First-principles data

## pair of neutral Ru and Sn atoms in vacuum, lowest electronic state found, relative to the separate atoms
scalar-relativistic MP2 results
remark: not checked against measurements
interatomic potential energy U(r) at r = 2 Å: -1.902 eV

## gas-phase dissociative ionization e⁻ + SiMeCl2 → SiCl2⁺ + CH3 + 2 e⁻
ωB97M-V//ωB97X-D3(BJ) results
remark: not checked against measurements
thermochemical reaction threshold ΔE(0 K): 11.53 eV

## amorphous In-Ga-Zn-O (In:Ga:Zn = 3:1:2), In atom (neighbours O at 2.05, 2.14 and 2.15 Å; H at 1.80 and 2.18 Å; nearest metal Zn at 3.25 Å; 1.8 Å from the defect) at an O vacancy holding two H (charge 0; as two H on metals; the missing O was bonded to 2 In and 1 Ga; nearest metals In at 1.8 Å, Ga at 2.1 Å, In at 2.4 Å, Ga at 3.1 Å and Zn at 3.4 Å)
r2SCAN ΔSCF results
remark: not checked against measurements; a learned potential made the glass; includes a lasting rearrangement of the glass
In 3d core-level binding energy shift relative to the In average in the defect-free film: 0.14 eV

## polar o-phase (Pca21) ZrO₂ (101) film with 8 layers of metal ions and vacuum on both sides, polar axis c, with 3 H2O taken up on each face per 37 Å² cell
r2SCAN+rVV10 results
remark: not checked against measurements; it may have no barrier to the lower form; only metastable
layer-averaged cation Bader charge (cation layer 7, numbered from the positive face of the polarisation): 2.69 e
layer-averaged cation Bader charge (cation layer 8, numbered from the positive face of the polarisation): 2.70 e

## InGaZnO₄ in a low-density amorphous state at 5.24 g/cm³, O atom (bonded to 1 In and 2 Ga; 3.15 Å from the defect) at interstitial H (charge -1; as a hydroxyl; nearest metals Ga at 2.4 Å, Zn at 2.5 Å, Zn at 2.5 Å, In at 2.6 Å and In at 3.1 Å)
r²SCAN results
remark: such values missed their lab check; a learned potential made the glass; metals trap two of the electrons, and in HSE06 such forms are almost never as stable as charge +1; includes a lasting rearrangement of the glass
C_Q (e²qQ/h) of ¹⁷O: 4.31 MHz
asymmetry parameter of the nuclear quadrupole interaction: 0.55

## clean (11-20)-oriented AlN surface, reaction Mg (adatom) + Al (top layer) → Mg (top layer) + Al (adatom) (incorporation of an adatom), 1.07 nm² cell
HSE06-D3(BJ)//r2SCAN+rVV10 results
remark: not checked against measurements
ΔE_inc (negative if favourable): 0.64 eV

## Si-Cl hydrolysis (aq., HF-assisted, Si(SiH₃)₃-Cl cluster for post-halogen-etch Si), 3 further explicit waters, etchant at 1 mol/L, associative path
LC-ωPBE-D3(BJ)/SMD//B3LYP-D4 results
remark: this method missed its lab check
Gibbs energy change ΔG for forming the prereaction complex from the separated reactants at 25 °C: 29.1 kJ/mol
Gibbs energy of the addition intermediate at 25 °C measured from the isolated reactants: 34.6 kJ/mol
Gibbs energy of the Si–Cl cleavage/H-transfer transition state TS2 at 25 °C relative to the reactants at infinite separation: 35.6 kJ/mol
ΔG of the product complex vs. separated reactants (25 °C): 24.6 kJ/mol

## amorphous In-Ga-Zn-O (In:Ga:Zn = 1:1:4), 12 Ga atoms, defect-free, quenched sample 2
r²SCAN results
remark: not checked against measurements; a learned potential made the glass
Ga 1s XPS binding energy shift from the all-Ga average (initial-state approximation, mean of the 11 sites coordinated to 4 O): -0.01 eV

## dimerized Si(100)-(2×1) with one terminal Si-H bond per dimer atom, etch step (*Si)2(*SiH)SiF + HF(g) → (*Si)(*SiH)SiF2 + *SiH (HF breaking the Si-Si back bond; doped with As; As in place of a subsurface Si, two bonds from the site), 1.18 nm² cell
r2SCAN+rVV10 results
remark: not checked against measurements; a state is metallic, and so sensitive to the k-mesh
adsorption energy E_ads before reaction (negative = exothermic): -0.39 eV
ΔE_rxn (separated reactants → product, best site found): -0.82 eV

## stepped 4H-SiC(0001) surface with bilayer steps, H-terminated except at the reaction site, reaction H(g) + NH2* → NH* + H2(g) (abstraction by a radical) at a surface C atom at a step's edge, a neighbouring C bears H, 2.62 nm² cell
rev-vdW-DF2//r2SCAN+rVV10 results
remark: not checked against measurements
reaction energy after desorption of the gaseous product, relative to the separated reactants: -0.74 eV

## reaction Ru(acac)2(CO)2* + H* → Ru(acac)(CO)2* + Hacac* on Al-terminated RuAl(100), Hacac: acetylacetone (enol), acac: acetylacetonate
rev-vdW-DF2 results
remark: this method missed its lab check; the barrier may be too low, as DFT didn't follow the whole path; the barrier may be far too high, as the path may not begin at the reactant's lowest pose; only an estimate, as no saddle converged
activation energy relative to the separately adsorbed reactants: 1.22 eV

## H-terminated Si₀.₅Ge₀.₅(100)-(2×1) (one H per dimer atom), In atom (in CH3In; bonded to C, and to 2 Ge of the surface) of reacted InMe3 (split into CH3In (on Ge) and 2 × CH3 (on Si)), coverage 0.82 per nm²
HSE06 ΔSCF on r2SCAN+rVV10 geometries results
remark: its lab check passed, but had no case like this; one random arrangement of the alloy; its calibration, in a metal, may not carry over; other products may be lower
BE(In 3d5/2) relative to E_vac of the surface prior to adsorption (single-line experimental calibration): 449.32 eV

## amorphous In-Ga-O with In:Ga = 3:1, Ga atom (bonded to 4 O at 1.83 to 1.88 Å) (the lower in coupling of 2 such), defect-free, quenched sample 2
r²SCAN results
remark: such values missed their lab check; a learned potential made the glass
⁷¹Ga NMR quadrupolar coupling parameter C_Q: 6.3 MHz
asymmetry parameter of the nuclear quadrupole interaction: 0.87

## antipolar orthorhombic (Pbca) HfO2 with Y on 12.5% of the cation sites and compensating vacancies on 3.12% of the O sites, with the dopants filling adjacent cation planes in turn, normal to the polar phase's a axis, stress-free, Hf28Y4O62 cell
HSE06 on r2SCAN+rVV10 geometries results
remark: not checked against measurements
calculated E_gap (counting any defect levels): 5.5 eV

## polar o-HfO₂ with 3.12% of the cations replaced by Pb and 1.56% of the O sites left vacant as compensation, stress-free, one quasi-random Hf31PbO63 cell, uniform polarization reversal with oxygen crossing the cation planes, through Pbcm
HSE06 on r2SCAN+rVV10 geometries results
calculated E_gap (at the transition state): 4.3 eV

## the reaction Al(C2H5)(acac)* → Al(acac)* + C2H5* on Al/Rh-terminated RhAl(110), acac: acetylacetonate
rev-vdW-DF2 results
r(Al···C) of the scissile bond in the transition structure: 3.24 angstrom
imaginary frequency of the transition state (magnitude, rigid slab): 32 cm^-1
total net Bader charge of the adsorbed species in the TS geometry: 0.87 e
ΔE_ZPE‡ for the forward reaction: 0.02 eV

## CH₃CH(CH₃)NC(CH₃)NC(CH₃)CH₃ adsorbed at the Ni-terminated (100) face of δ-Ni₂Si, with axes b < a < c
detailed balance with unit sticking on rev-vdW-DF2 results
remark: this method missed its lab check on binding energies
log10 of the desorption rate constant in s⁻¹ at 200 °C: -5.5
log10 of the desorption rate constant in s⁻¹ at 300 °C: -1.1
log10 of the desorption rate constant in s⁻¹ at 400 °C: 2.0

## La,Ta-codoped polar orthorhombic ZrO₂ (Pca2₁) with 6.25% La and 6.25% Ta on the cation sites, stress-free, one quasi-random Zr28La2Ta2O64 cell, uniform polarization reversal with the polar and spacer layers swapping roles
GGA-PBEsol results
remark: the same calculation in r2SCAN+rVV10 missed its lab check; real films switch at far lower fields
forward intrinsic coercive field (maximum-slope estimate from the switching path): 8.0 MV/cm
ideal coercive field from the steepest point of the switching energy profile, backward: 9.0 MV/cm

## SiCl₃I* ⟶ SiCl₂I* + Cl* at the Si-terminated (011) facet of PtSi (lattice constants b < a < c)
RPBE//rev-vdW-DF2 results
remark: further bonds break past the saddle; the reactant is unbound in this method, so this means little
activation barrier relative to the adsorbed reactant: 0.61 eV

## amorphous Si3N4 with 4.3 NH2 and 4.3 NH per nm², tetrakis(dimethylamido)hafnium adsorbed on a full inhibitor layer of 1,2,4-triazole (bound by triazole + NH2* → C2H2N3* + NH3; 3.4 per nm²), less one molecule per cell,, 1.16 nm² cell
transition-state theory on optB88-vdW//r2SCAN+rVV10 results
remark: not checked against measurements; one patch of a glass that a learned potential made; the slab has a lower form; with estimated vibrations
Arrhenius parameter Ea of molecular desorption at 250 °C: 1.38 eV
log10[k_des,mol (s⁻¹)] at 150 °C: 6.0
log10[k_des,mol (s⁻¹)] at 250 °C: 9.1
log10[k_des,mol (s⁻¹)] at 350 °C: 11.2

## gas-phase reaction Si2H6 → SiH3SiH + H2
transition-state theory on PBE0-D3(BJ) with Lindemann falloff results
remark: the same calculation in ωB97M-V missed its lab check on main-group rates; the saddle lies below the separated products
lg(k/s⁻¹) at 300 °C in 100 Pa of N₂: -5.6

## the reaction Al(CH3CH(CH2)CH3)3Br* → Al(CH3CH(CH2)CH3)3* + Br* on Al-terminated γ-TiAl(110)
r2SCAN+rVV10//rev-vdW-DF2 results
remark: this method puts whole depositions too far uphill; the slab's lower magnetic state isn't used
ΔE of reaction with adsorbates at infinite separation: 0.00 eV

## one P atom on free-standing monolayer h-BN with a divacancy
rev-vdW-DF2 on r2SCAN+rVV10 geometries results
remark: barely checked against measurements
energy released on binding the free atom at its most stable site: 6.99 eV
energy relative to an adatom on the pristine sheet (at its deepest site): -6.82 eV

## clean (11-20)-oriented GaN surface, reaction SiH4(g) → SiH3* + H* (dissociative adsorption; SiH3 goes to the N atom and H to the Ga atom) at two bonded surface atoms (bare Ga and bare N), 1.14 nm² cell
r2SCAN+rVV10 results
bond distance of the new Si-N bond in the product state: 1.72 angstrom
bond distance of the new H-Ga bond in the product state: 1.54 angstrom

## amorphous Ga-Zn-O with Ga:Zn = 5:1, Ga atom (neighbours O at 1.79, 1.83, 1.91 and 1.91 Å; nearest metal Ga at 2.99 Å; 2.95 Å from the defect) at interstitial H (charge 0; as H on metal; nearest metals Zn at 1.9 Å, Ga at 2.2 Å, Ga at 2.8 Å, Ga at 2.9 Å and Ga at 3.0 Å)
LAK on r2SCAN geometries results
remark: a learned potential made the glass; this form is never the stable one in HSE06
local s spin magnetization inside the PAW sphere: -0.001 electrons
l = 1 projected spin population in the atom's PAW augmentation sphere: -0.002 electrons
d contribution to the atomic spin moment inside the PAW sphere: 0.000 electrons

## (112) facet of tetragonal WSi₂, Si-terminated, with adsorbed CH, 1.24 nm² cell
r2SCAN+rVV10//rev-vdW-DF2 results
remark: not checked against measurements; the surface itself rearranges
E_form per adsorbate (mean, 4.8 nm⁻², reference states CH₄(g), H₂(g)): 1.02 eV
E_form per adsorbate (mean, 6.4 nm⁻², reference states CH₄(g), H₂(g)): 1.11 eV
E_form per adsorbate (mean, 8.0 nm⁻², reference states CH₄(g), H₂(g)): 1.19 eV
E_form per adsorbate (mean, 8.8 nm⁻², reference states CH₄(g), H₂(g)): 1.23 eV
E_form per adsorbate (mean, 11.3 nm⁻², reference states CH₄(g), H₂(g)): 1.60 eV

## MoSi₂ (space group No. 139), glide on (110) with slip vector 1/2[1-11], between atomic planes 2.25 Å apart, under 2% tensile biaxial strain in the plane
RPBE on r2SCAN geometries results
remark: not checked against measurements
unstable stacking energy, atoms relaxed only perpendicular to the fault plane: 2072 mJ/m²

## interstitial Mg in amorphous SiO₂, charge 0, mean over cells' lowest sites
PBEsol on r2SCAN geometries results
remark: not checked against measurements; a learned potential made the glass
formation energy in the Mg-rich limit (bulk Mg reference): 0.48 eV
solution energy relative to a free Mg atom: -1.23 eV

## Σ51 (117)[1-10] symmetric tilt grain boundary in fcc Au
PBEsol + Landauer transport results
remark: the same calculation in r2SCAN missed its lab check
areal resistance: 0.167 fΩ m²
average reflection probability R: 12.8 %
areal Landauer conductance: 0.7634 ×10¹⁵ S/m²

## pair of neutral Rh and Te atoms in vacuum, lowest electronic state found, classical scattering by the repulsive part of the potential, by centre-of-mass energy
scalar-relativistic MP2 results
remark: not checked against measurements; far from CCSD(T), as second order isn't enough
elastic momentum-transfer cross section Qm at 100 eV: 5.29 Å²

## clean (11-20)-oriented AlN surface, reaction In (adatom) + Al (top layer) → In (top layer) + Al (adatom) (an adatom's exchange into the top layer), 1.07 nm² cell
transition-state theory on HSE06-D3(BJ)//r2SCAN+rVV10 results
remark: not checked against measurements
lg(k/s⁻¹), intermediate → TS, at 1100 °C: 0.5
lg(k/s⁻¹), intermediate → TS, at 1350 °C: 2.4
lg(k/s⁻¹), intermediate → TS, at 1600 °C: 3.8

## twin boundary on (10-15) in WC-type MoP
r²SCAN results
remark: a lower structure may exist
radius of the largest interstitial hole, to the nearest nucleus: 2.10 angstrom